Ti (P63/mmc), Na migration by the vacancy mechanism, on Ti's site, paired with a vacancy of Ti; r²SCAN (remark: a structure wasn't relaxed in its final electronic state); magnetic moment of Na at the transition state 0.02 μB; transition-state relaxation volume -0.8 Å³; shortest Na–Ti separation in the transition-state geometry 2.86 Å